When cubic TaPtSn (F-43m, cubic) is calculated with r2SCAN, the maximum local magnetic moment is 0.53 Bohr magnetons, the magnetization is 0.16 T, the abs(P(E_F)) is 73 % and the ferromagnetic stabilization energy relative to the lowest competing magnetic order is 35.9 meV per magnetic atom. When hexagonal Mg5Co (P63/mmc, hexagonal) is calculated with r2SCAN, the maximum local magnetic moment is 1.79 Bohr magnetons, the magnetization is 0.00 T, the abs(P(E_F)) is 0.0 % and the ferromagnetic stabilization energy relative to the lowest competing magnetic order is -22 meV per magnetic atom. We ran r2SCAN+rVV10 on cubic Ni9S8 (Fm-3m, cubic) and found that its maximum local magnetic moment is 1.17 Bohr magnetons, its magnetization is 0.22 T, its abs(P(E_F)) is 51 % and its ferromagnetic stabilization energy relative to the lowest competing magnetic order is 225 meV per magnetic atom. We ran PBEsol on full-Heusler Co2VGa and found that its maximum local magnetic moment is 0.91 Bohr magnetons, its magnetization is 0.51 T, its abs(P(E_F)) is 96 % and its ferromagnetic stabilization energy relative to the lowest competing magnetic order is 61 meV per magnetic atom. In the lab, Co2VGa (Fm-3m) shows a saturation moment per atom of 0.487 μB (L2_1).